Formula, Symmetry, Case, Functional, Remark, Result, experimental value
C4H6N2Se3, P21/c, lattice parameters set to C4H6N2S3 values, r2SCAN+D4, -, mh* (harmonic average over directions) 2.571 m_0, -
Bi2O4Sr3Te2, R-3m, -, r2SCAN+D3(BJ), -, mh* (harmonic average over directions) 0.256 m_0; Hill shear modulus 20.95 GPa; E_VRH 55.14 GPa; elastic modulus C11 107.2 GPa; elastic modulus C12 55.62 GPa, -
Pt4Sb4Zr3, I-42m, -, LDA, -, mh* (harmonic average over directions) 0.480 m_0, -
Cs2CaMn2Te4, C2/m, -, PBEsol, doubtful, mh* (harmonic average over directions) 0.543 m_0, -
MoO9Sr3Y2, P-3m1, -, PBEsol, doubtful: two programs disagree under PBEsol, mh* (harmonic average over directions) 1.323 m_0, -
Hg3Mg2S6Zn, P3m1, -, PBEsol, -, mh* (harmonic average over directions) 0.266 m_0, -
wurtzite CdS, P63mc, -0.5% uniaxial strain along [1-100], PBEsol+D3(BJ), -, mh* (harmonic average over directions) 0.310 m_0, "unstrained CdS (wurtzite, P63mc): hole mass 0.8 m_e"
Mg3O6Sn2Zn, P4mm, pressure: 3 GPa, rev-vdW-DF2, doubtful, mh* (harmonic average over directions) 1.790 m_0, -